Calculated properties

| Compound | Case | Theory | Remark | Result |
|---|---|---|---|---|
| gas-phase reaction WCl5 + SiH(OSiH3)3 → WHCl4 + SiCl(OSiH3)3 | second reactant: a molecular model of a hydride; surface modeled: silica | PW6B95-D3(BJ)//ωB97X-D3(BJ) | not checked against measurements; strong spin-orbit coupling is left out | enthalpic barrier at 298 K from infinitely separated reactants along the doublet reaction path 28.3 kJ/mol |
| reaction between HCl and Al(OH)2(OAlF(OH)(H2O))(H2O) in water yielding AlFCl(OH)(H2O) and Al(OH)3(H2O) | undissociated molecules at 1 mol/L in pure water, no explicit solvent | DLPNO-CCSD(T)/CBS//B3LYP-D4 plus ωB97M-V/SMD solvation | checked against only a few measurements | ΔG of reaction (25 °C) -0.1 kJ/mol |
| gas-phase SiCl4 fragmenting into SiCl3 and atomic chlorine | - | ωB97M-V//ωB97X-D3(BJ) | not checked against measurements | bond cleavage energy at 0 K 4.74 eV |
| the reaction CH3CHCH2* → CH2CHCH2* + H* on Rh(211) | - | harmonic transition-state theory on rev-vdW-DF2 | this method missed its lab check on barriers | decadic logarithm of the forward rate coefficient in s⁻¹ at 200 °C 12.0; decadic logarithm of the forward rate coefficient in s⁻¹ at 300 °C 12.1; decadic logarithm of the forward rate coefficient in s⁻¹ at 400 °C 12.2; log10 of the reverse rate constant in s⁻¹ at 300 °C, per site at unit coverages 7.1; reactive sticking coefficient at 300 °C (log10) 0.0 |